Simulation summary

crystal	symmetry	case	method	density of states within about 0.2 eV of the Fermi level [states/eV per atom]
MgRh2B2	I4/mmm	on the lattice of MgCo2B2	DFT-HSE06	0.147